Interstitial O in 4H-SiC [P63mc] (4H polytype, charge +1, spin 1/2, about Cs symmetry, nucleus: C with 4 Si at 1.87 to 1.90 Å, 3.01 Å from the atom with the most spin, mean of 2 alike) was studied in hybrid DFT (HSE06), where its smallest-magnitude principal value of the ¹³C hyperfine tensor equals 12.7 MHz, its principal ¹³C hyperfine coupling constant of intermediate magnitude equals 13.0 MHz, its largest-magnitude principal value of the ¹³C hyperfine tensor equals 21.0 MHz and its core contribution to A_iso(¹³C) equals -2.32 MHz.